Computed values

| Crystal | System | Functional | Remark | log₁₀ of the uptake-rate ratio of W(110) to hydroxylated Si₃N₄ at 150 °C | log₁₀ of the uptake-rate ratio of W(110) to hydroxylated Si₃N₄ at 250 °C | log₁₀ of the uptake-rate ratio of W(110) to hydroxylated Si₃N₄ at 350 °C |
|---|---|---|---|---|---|---|
| clean W(110) vs. β-Si₃N₄(0001) bearing 6.0 OH/nm² and 6.0 NH/nm² | initial uptake of tetrakis(dimethylamido)hafnium after the inhibitor (dimethylamino)trimethylsilane (100 Pa; a layer with a one-molecule gap in each cell wherever it stays), precursor partial pressure 10 Pa | transition-state theory on r2SCAN+rVV10 (no better than guessing on published processes) | this method missed its lab check on sticking probabilities; first steps on ideal surfaces, not a film's selectivity; the slab has a lower form; this approach missed its lab check on selectivity; uptake on W(110) may be too high; uptake on hydroxylated Si3N4 is rough | 0.0 | 0.0 | 0.0 |